Simulation summary

| Formula | Symmetry | Case | Theory | Result |
|---|---|---|---|---|
| Zr2TaMn3 | P4/mmm | +1.6% uniaxial strain along [001] | DFT-PBEsol | length of lattice vector a 3.084 Å; c lattice constant 9.500 Å; calculated density 9.708 g cm⁻³; mean NN distance 2.670 Å; smallest first-neighbour distance of zirconium 2.709 Å; maximum first-shell Zr–neighbour separation r_max 2.748 Å |
| Cd3HgS4 | R3m | +3% biaxial strain in the (11-20) plane | TM | photon energy at which the absorption coefficient reaches 10 μm⁻¹ 2.333 eV; spectral reflectance at 589 nm 22.16 %; index of refraction n for 589 nm light 2.720; extinction coefficient κ (λ = 589 nm) 0.372; index of refraction n for 193 nm light 2.148; extinction coefficient κ (λ = 193 nm) 1.634 |